First-principles data

| Crystal | Space group | Theory | E_f [eV/atom] |
|---|---|---|---|
| GaIrRhFe | F-43m, No. 216 | r2SCAN | -0.5 |
| Rh4ZrCa2As3 | P-4m2, No. 115 | r2SCAN | -0.9 |
| Zn9Ni4 | I-43m, No. 217 | r2SCAN | -0.1 |
| ScCoO3 perovskite | - | r2SCAN+U | -2.5 |
| TlRuH2F8 | C2/m | r2SCAN+rVV10 | -1.9 |
| AgNaCl3 | R-3c, No. 167 | r2SCAN | -1.1 |
| ZnSc3O | Pm-3m, No. 221 | r2SCAN | -1.5 |
| IrLa3C4 | C2/m, No. 12 | r2SCAN | -0.4 |